Crystal & System & Method & Remark & Result \\
\hline
Cl-covered Si(110) & reaction GeH4(g) + Cl* → GeH3* + HCl(g) (exchange with a surface group; the two bonds swap partners) at a surface Si atom, 1.25 nm² cell & ωB97M-V//r2SCAN+rVV10 with a CCSD(T) cluster correction & not checked against measurements; includes the strain of a crowded layer & activation barrier relative to the adsorbed state 3.68 eV; apparent barrier referenced to separated reactants 3.49 eV; energy barrier of the reverse surface reaction, from adsorbed products 0.72 eV \\
methylated amorphous SiO2 (a model of SiOCH), with 2.8 Si-CH3 and 1.4 OH per nm² & reaction BuSH → SBu* + H* (by S-H scission, opening one of the surface's Si-O bonds; BuSH = butanethiol), 1.45 nm² cell & HSE06-D3(BJ)//r2SCAN+rVV10 & r2SCAN+rVV10 missed its lab check on barriers; one patch of a glass that a learned potential made; the slab may have a lower form & activation energy from the adsorbed state 1.46 eV; transition-state energy referenced to the reactants at infinite separation 0.58 eV \\
beta-Si$_3$N$_4$ (0001) surface, 6.0 NH$_2$/nm² + 6.0 NH/nm² & reaction N-Ta(NtBu)(NEt2)2* + NH3 → N-Ta(NtBu)(NH2)(NEt2)* + HNEt2 (co-reactant's ligand exchange; following N-H* + Ta(NtBu)(NEt2)3 → N-Ta(NtBu)(NEt2)2* + HNEt2; the grafted Ta is bonded to one NH of the surface), periodic surface cell, 1.50 nm² & rev-vdW-DF2//r2SCAN+rVV10 & r2SCAN+rVV10 missed its lab check on barriers & activation barrier relative to the adsorbed state 1.01 eV; apparent barrier referenced to separated reactants 0.52 eV; energy barrier of the reverse surface reaction, from adsorbed products 0.34 eV; overall reaction barrier, maximum energy rise from any state to a subsequent state, including product desorption 1.01 eV \\
Ge(100)-(2×1) with 0.5 ML SH and 0.5 ML H, one of each per dimer, every SH on the same side of the dimer row & reaction S-H* + MoO2Cl2 → S-MoO2Cl* + HCl (first ligand exchange), periodic surface cell, 1.28 nm² & r2SCAN+rVV10 & this method missed its lab check on barriers & activation barrier relative to the adsorbed state 0.67 eV; apparent barrier referenced to separated reactants 0.02 eV; energy barrier of the reverse surface reaction, from adsorbed products 0.22 eV; overall reaction barrier, maximum energy rise from any state to a subsequent state, including product desorption 0.67 eV \\
H-covered pseudomorphic Si$_{0.5}$Ge$_{0.5}$(001)-2×1 with the in-plane lattice of Si, film strain −2.0% & reaction H* + H* → H2(g) (recombinative desorption) at neighbouring atoms of two dimers in one row (Si-H and Si-H), periodic surface cell, 2.36 nm² & rev-vdW-DF2//r2SCAN+rVV10 & r2SCAN+rVV10 missed its lab check on barriers; one random arrangement of the alloy & activation energy 2.13 eV; energy barrier of the reverse surface reaction, from adsorbed products -0.09 eV; overall reaction barrier, maximum energy rise from any state to a subsequent state, including product desorption 2.29 eV \\
4H-polytype SiC, (000-1) surface with bilayer steps, remaining dangling bonds terminated by H & reaction SiCl4(g) → SiCl3* + Cl* (dissociative adsorption) at two neighbouring atoms of a step's edge (bare Si and bare Si), periodic surface cell, 2.62 nm² & rev-vdW-DF2//r2SCAN+rVV10 & r2SCAN+rVV10 missed its lab check on barriers; a spin crossing wasn't calculated; its electronic state is in doubt & activation barrier relative to the adsorbed state 0.23 eV; reverse reaction barrier 2.91 eV; overall barrier height, largest energy difference between any state and a later, higher one 0.23 eV \\
pristine Ru(0001) & reaction Hf(NMe2)4 → Hf(NMe2)3* + NMe2* (Hf(NMe2)4 = tetrakis(dimethylamido)hafnium), simulation cell cross-section 1.01 nm² & optB88-vdW//r2SCAN+rVV10 & r2SCAN+rVV10 missed its lab check on barriers; crowded by its periodic images & activation energy from the adsorbed state 0.65 eV; transition-state energy referenced to the reactants at infinite separation -2.56 eV \\
clean (100) surface of TiN & reaction APTES → Si(OEt)2(C3H8N)* + OEt* (APTES = (3-aminopropyl)triethoxysilane), simulation cell cross-section 1.16 nm² & r2SCAN+rVV10 & this method missed its lab check on barriers; crowded by its periodic images & activation energy from the adsorbed state 0.87 eV; transition-state energy referenced to the reactants at infinite separation -2.11 eV \\
fluorinated α-Al2O3(0001), with 15.3 bridging F per nm² & etch step *AlF3 + *O + HF(g) + H2O(g) → *AlF3-F + *O-H + H2O(g) (HF splitting its H-F bond over AlF3 and O, with H2O as the proton's relay), supercell cross-section 1.37 nm² & RPBE//r2SCAN+rVV10 & not checked against measurements; a lower path may exist; a surface atom is also pulled from its site & activation barrier relative to the adsorbed reactants 3.52 eV; ΔE‡ measured from the separated reactants 3.31 eV; backward activation energy E$_a$,b (adsorbed products as reference) 3.47 eV \\